Computed values

Compound & Case & Functional & r(F–Si) of the bond to the substrate prior to the kick [angstrom] & pre-recoil Bader charge Q$_{B}$ of the F that receives the kick [e] \\
\hline
Si(100)-(2×1), with one Cl on each dimer atom, then modified (Cl replaced by F: 0.8 per nm²) & recoil ejection of F from the surface, kick along the outward normal to the F atom, which has 1 F-Si bond to the surface and lies 0.44 Å below the highest atom, 1.18 nm² cell at 0 K & r2SCAN & 1.61 & -0.85 \\
Si$_{0.5}$Ge$_{0.5}$(100)-(2×1):H surface (initially one H per dimer atom) with HF added at a coverage of 1.6 nm⁻² & recoil ejection of F from the surface, kick along the outward normal to the F atom, which has 1 F-Si bond to the surface and lies 0.23 Å below the highest atom, 1.22 nm² cell at 0 K & r2SCAN & 1.60 & -0.86 \\